* Na2H16SO12 in P-1, +0.75% isotropic strain within the (001) plane: LDA electron effective mass 0.52 electron masses
* NiNa2Mn2O6 in R3: HSE06 (remark: doubtful) electron effective mass 5.55 electron masses
* ordered Mg1.5Zn0.5GaPN4 in P1: HSE06 electron effective mass 0.32 electron masses
* C7H3F2N in P21/m, at 2 GPa: HSE06+D3(BJ) electron effective mass 1.97 electron masses
* KAuSe2O8 in P-1: HSE06 (remark: doubtful) electron effective mass 4.63 electron masses
* C16H12N8Se2 in P-1, at 1.5 GPa: LDA (remark: doubtful) electron effective mass 5.38 electron masses
* SrPb2Te3 in P-3m1: rVV10+SOC electron effective mass 0.08 electron masses
* 3R-Lu2CCl2: r2SCAN+D4 electron effective mass 0.51 electron masses